Computed values

At the rev-vdW-DF2 level, SnGe3C4 (Pm) (remark: doubtful: it includes the strain energy of another functional's geometry) shows an energy of mixing from GeC and SnC in the R-3m structure of 50.75 meV/atom.